Simulation summary

1. ordered Ta₀.₅Nb₀.₅C [P4/nmm], superlattice with 2/2 periodicity: MACE-MPA-0 (machine-learned potential) average volume per atom 11.3 Å³ per atom
2. AlBPSb [P3m1]: RPBE average volume per atom 20.2 Å³ per atom